Crystal & Symmetry & Theory & Remark & Formation energy [eV per atom] & expt. \\
\hline
monoclinic Pd$_2$BiSbAs$_2$ & P2$_1$ & hybrid DFT (HSE06) & doubtful: it includes the strain energy of another functional's geometry & -0.4 & - \\
monoclinic SrGaTaSe$_5$ & C2/c & DFT (r2SCAN) & - & -1.1 & - \\
cubic germanium monoselenide & Pm$\bar{3}$m & WC & - & 0.1 & GeSe (Pnma): formation enthalpy = -50.3 kJ/mol (298.15 K) \\
trigonal Pb$_6$GeSi$_5$ & P3m1 & hybrid DFT (HSE06) & doubtful: it includes the strain energy of another functional's geometry & 0.4 & - \\
hexagonal Hf$_3$Zr$_3$VBi$_2$ & P$\bar{6}$2m & PET-OMat-S (machine-learned potential) & - & -0.2 & - \\
trigonal ordered Mg$_{0.25}$Zn$_{0.75}$Se$_{0.75}$Te$_{0.25}$ & P3m1 & PET-OMAD-S+D3(BJ) (machine-learned potential) & - & -0.6 & - \\
tetragonal SrCu$_4$P$_3$ & P4/mmm & MS-PBEl & - & -0.3 & - \\
FeCu2Ga3 & P4/mmm & DFT (LDA) & - & -0.1 & - \\
NiAu5In4 & C2/m & DFT (r2SCAN) & - & -0.2 & - \\
cubic ordered Ge$_{0.875}$Sn$_{0.125}$ & P$\bar{4}$3m & SCAN & doubtful: it includes the strain energy of another functional's geometry & 0.0 & - \\
hexagonal TiCrP & P$\bar{6}$2m & hybrid DFT (HSE06) & doubtful: it includes the strain energy of another functional's geometry & -0.8 & - \\
tetragonal SrCuSF & P4/nmm & DFT-PBEsol & - & -2.1 & - \\
HfTi2Cr2N5 & R-3m & DFT (r2SCAN) & not the ground state & -1.4 & - \\
trigonal MgBAsO$_5$ & P3$_1$21 & MACE-MPA-0 (machine-learned potential) & - & -2.1 & - \\
hexagonal HfNi$_7$ & P$\bar{6}$m2 & DFT (r2SCAN) & - & -0.1 & - \\
Cs2NbBr2I4 & I4/mmm & DFT (r2SCAN) & - & -1.4 & - \\
NiPt2AgAl4 & Pmmm & DFT-PBEsol & - & -0.6 & - \\
tetragonal ordered YSe$_{0.8}$S$_{0.2}$ & I4/mmm & DFT-PBEsol & - & -1.9 & - \\
tetragonal dizirconium silicide & I4/mmm & OFR2 & - & -0.7 & Zr2Si (CuAl2 type, I4/mcm): formation enthalpy = -50 kcal/mol (298 K) \\
cubic W$_3$Pt & Pm$\bar{3}$n & optB88-vdW & doubtful: it includes the strain energy of another functional's geometry & 0.0 & - \\
Na3ClI2 & Imm2 & DFT (r2SCAN) & - & -1.7 & - \\
ZrRu2N & P4/nmm & DFT (r2SCAN) & doubtful & -0.7 & - \\
trigonal Zr$_2$SnS$_2$Se$_4$ & P3m1 & vdW-DF2 & doubtful: it includes the strain energy of another functional's geometry & -1.1 & - \\
CaPd5AlGa & I4mm & DFT-PBEsol & - & -0.7 & - \\
hexagonal CaLaPt$_2$Ni$_6$B$_2$ & P6/mmm & vdW-DF & doubtful: it includes the strain energy of another functional's geometry & -0.5 & - \\
orthorhombic NbPd$_3$Au$_5$ & Imm2 & BLYP & doubtful: it includes the strain energy of another functional's geometry & 0.0 & - \\
NaLiGaSbS4 & P2/m & DFT-PBEsol & - & -0.8 & - \\
monoclinic CaPbCl$_4$ & C2/m & rev-vdW-DF2 & - & -1.9 & - \\
tetragonal ScCu$_4$Sb$_2$ & P4$_2$/mnm & DFT (LDA) & doubtful: it includes the strain energy of another functional's geometry & -0.1 & - \\
YAlO2S & P4mm & SevenNet-l3i5 (machine-learned potential) & - & -2.8 & - \\
TiTaNbCo & F-43m & MACE-MPA-0 (machine-learned potential) & - & -0.1 & - \\
cubic ZrAgZn$_2$ & Fm$\bar{3}$m & WC & - & -0.2 & - \\